DFT results

When fluorite CaF2(110)/tetragonal BaSrTi2O6(110) [perovskite (100)], fit 2 is calculated with r2SCAN+rVV10 with HSE06 band edges, the Ev(CaF2) - Ev(BaSrTi2O6) is -3.06 eV and the Ec(CaF2) - Ec(BaSrTi2O6) is 3.12 eV. When monoclinic ScTaO4(110) contacted by body-centered tetragonal In(110), fit 2 is calculated with r2SCAN+rVV10 with HSE06 band edges (remark: this method failed a lab check: a barrier's change between two metals on one substrate), the n-type Schottky barrier height is 1.57 eV and the p-type Schottky barrier height is 4.23 eV. When Sc on Ge(001) is calculated with r2SCAN with HSE06 band edges, the n-type Schottky barrier height is 0.0422 eV and the p-type Schottky barrier height is 0.610 eV. When cubic ZnGa2O4(100) contacted by tetragonal TiAlN2(001) [rock salt (100)] is calculated with r2SCAN+rVV10 with HSE06 band edges (remark: this method failed a lab check: a barrier's change between two metals on one substrate), the n-type Schottky barrier height is 0.154 eV and the p-type Schottky barrier height is 4.27 eV. When cubic InP(110) on a tetragonal MgH2(101) substrate, fit 2 is calculated with r2SCAN+rVV10, the W_sep is 0.780 J/m², the shortest interatomic distance across the interface is 1.82 angstrom and the interfacial dipole is 0.726 eV. We ran r2SCAN+rVV10 with HSE06 band edges on Fm-3m BaS(100) on I4/mmm Ca4Sb2O(001) and found that its Ev(BaS) - Ev(Ca4Sb2O) is -2.29 eV and its Ec(BaS) - Ec(Ca4Sb2O) is -0.588 eV. We ran r2SCAN+rVV10 on zinc-blende ZnTe(110) on a rhombohedral RbHoSe2(0001) substrate, fit 2 and found that its W_sep is 0.142 J/m², its shortest interatomic distance across the interface is 3.48 angstrom and its interfacial dipole is 1.43 eV. We ran r2SCAN+rVV10 with HSE06 band edges on monoclinic Al2O3(100)/chalcopyrite MgGeP2(001) and found that its Ev(Al2O3) - Ev(MgGeP2) is -2.82 eV and its Ec(Al2O3) - Ec(MgGeP2) is 1.73 eV. We ran r²SCAN on Dy1 P2 Sc1 (R-3m) and found that its ΔEf is -1.77 eV per atom. When Fm-3m Pt(100) on Fm-3m ErSb(100) is calculated with r2SCAN+rVV10, the W_sep is 3.39 J/m², the shortest interatomic distance across the interface is 2.63 angstrom and the junction contact potential is 1.71 eV. When Fm-3m BaO(100) on P-3m1 Cs2PtC2(11-20) is calculated with r2SCAN+rVV10 with HSE06 band edges, the Ev(BaO) - Ev(Cs2PtC2) is -1.22 eV and the Ec(BaO) - Ec(Cs2PtC2) is 0.493 eV. When rhombohedral GeSb2Te4(0001)/tetragonal Zr3GeO8(001) is calculated with r2SCAN+rVV10 with HSE06 band edges, the Ev(GeSb2Te4) - Ev(Zr3GeO8) is 3.95 eV and the Ec(GeSb2Te4) - Ec(Zr3GeO8) is -1.54 eV.